With r2SCAN, we obtain for PdIrMg$_2$ in P4/mmm an interband imaginary permittivity ε″ at 0.5 eV of 20, an interband imaginary permittivity ε″ at 0.75 eV of 21, an interband imaginary permittivity ε″ at 1 eV of 23, an interband imaginary permittivity ε″ at 1.25 eV of 30, an interband imaginary permittivity ε″ at 1.5 eV of 27 and an interband imaginary permittivity ε″ at 2 eV of 22. Calculations on PdFe$_2$Br$_8$ in C2/m with r2SCAN+U+rVV10 yield a m$_e$*[010] of 18 m0 and an electron effective mass along an axis tilted 18 degrees from [101] of 30 m0. Calculations on PbTl$_2$Pt$_3$Ca$_3$ in Amm2 with r2SCAN yield an average QTAIM atomic volume of Ca of 13.6 Å3, an average QTAIM atomic volume of Pt of 29.3 Å3, an average QTAIM atomic volume of Tl of 26.1 Å3 and an average QTAIM atomic volume of Pb of 26.4 Å3. With r2SCAN+U, we obtain for NiFe$_3$Sb$_2$P$_6$O$_{24}$ in R3 a maximum sphere-projected spin moment of 4.02 μ_B. With r2SCAN, we obtain for silver pyrosulfate (Ag$_2$S$_2$O$_7$) in C2/m a formation energy of -1.02 eV atom⁻¹. Calculations on Pt$_3$NbLa$_2$Ge$_4$ in P$\bar{4}$m2 with r2SCAN yield a worst-axis resistivity scaling figure of merit ρ$_0$ × λ of 228 ×10⁻¹⁶ Ω m². Calculations on La$_4$As$_2$SeS in Imma with r2SCAN+rVV10 yield a g(E$_F$) of 0.39 per eV per atom. Calculations on Al$_{10}$Mn$_2$Sc in Cmcm with r2SCAN yield a magnetic moment per atom of 0.00 Bohr magnetons per atom. With r2SCAN+rVV10, we obtain for BiInSr$_2$P in P2$_1$/m a first-neighbor distance r(In–P) of 2.50 angstrom, a first-neighbor distance r(Sr–P) of 2.94 angstrom and a first-neighbor distance r(In–Bi) of 2.95 angstrom. With r2SCAN, we obtain for Mg$_7$Y$_2$ in Cmcm a g(E$_F$) of 0.59 per eV per atom. With r2SCAN with spin–orbit coupling, we obtain for YCuS2 in P-421m a spin-orbit-induced spin splitting in the valence band of 0.00 meV and a conduction-band spin splitting Δ$_c$ of 0.00 meV. With HSE06, we obtain for BaCuSi2As3 in Pnma a calculated band gap of 1.13 eV. With r2SCAN, we obtain for Ga$_7$NiY$_2$ in P4mm a color coordinate L* of 83, a CIELAB red-green coordinate a* of 0.00, a b* (CIELAB color) of 2 and a C* (CIELAB color) of 2. With r2SCAN, we obtain for NiPdPtSn in P4/nmm a g(E$_F$) of 0.47 per eV per atom. With r2SCAN+rVV10, we obtain for SnTl$_2$Te$_3$ in Pnma a cell volume per atom of 33.8 Å³ per atom. With r2SCAN shifted to the HSE06 gap with spin–orbit coupling, we obtain for MgTlCsBr$_4$ in P2$_1$/m a refractive index in the long-wavelength limit of 1.85, an ε$_∞$ of 3.44, an index of refraction n for 589 nm light of 1.91, a birefringence in the long-wavelength limit of 0.063, an optical birefringence at 589 nm of 0.073 and an Abbe number of 22.